{"compound": "copper (Cu)", "space_group": "#225", "system": "ordered alloy formed by replacing 1 out of every 16 Cu atoms with Ir, neutral Cu15Ir cell of symmetry Im-3m, in tension along [110], other stresses relaxed", "method": "DFT-r2SCAN", "strain energy (at 1% tensile strain) [meV/atom]": 0.6, "strain energy (at 2.5% tensile strain) [meV/atom]": 3.2, "strain energy (at 5% tensile strain) [meV/atom]": 10.9, "strain energy (at 6.2% tensile strain) [meV/atom]": 15.6, "strain energy (at 7.5% tensile strain) [meV/atom]": 20.5, "strain energy (at 8.1% tensile strain) [meV/atom]": 22.9}
{"compound": "zinc oxide (ZnO)", "space_group": "#186", "system": "wurtzite structure, in biaxial tension in (10-10), equal strains in the plane, free along its normal", "method": "DFT-r2SCAN", "strain energy (at 12% biaxial strain) [meV/atom]": 199.3}
{"compound": "NiAl", "space_group": "Pm-3m", "system": "in tension along [210], other stresses relaxed", "method": "DFT-r2SCAN", "remark": "past the first instability in r2SCAN", "strain energy (at 45% tensile strain) [meV/atom]": 477.1}
{"compound": "cadmium telluride (CdTe)", "space_group": "#216", "system": "in shear on (001) along [100], other stresses relaxed", "method": "DFT-r2SCAN", "strain energy (at 28% shear strain) [meV/atom]": 214.2}
{"compound": "molybdenum (Mo)", "space_group": "#229", "system": "ordered alloy formed by replacing 1 out of every 16 Mo atoms with Ge, neutral Mo15Ge cell of symmetry Pm-3m, in tension along [100], other stresses relaxed", "method": "DFT-r2SCAN", "strain energy (at 15% tensile strain) [meV/atom]": 242.0, "strain energy (at 17.5% tensile strain) [meV/atom]": 293.8}
{"compound": "equiatomic iron-cobalt (CoFe)", "space_group": "#221", "system": "in shear on (110) along [001], other stresses relaxed", "method": "DFT-PBEsol", "remark": "past the first instability in PBEsol", "strain energy (at 21% shear strain) [meV/atom]": 183.5, "strain energy (at 24.5% shear strain) [meV/atom]": 235.1, "strain energy (at 28% shear strain) [meV/atom]": 287.6, "strain energy (at 31.5% shear strain) [meV/atom]": 338.9}